Computed values

r2SCAN meta-GGA run on Mn substituting for Si at the (011) twin boundary in MnP-type NiSi, one solute atom per 0.66 nm² (remark: not checked against measurements) finished: energy of the solute at its most stable segregation site minus that on a substitutional site in bulk NiSi = 0.13 eV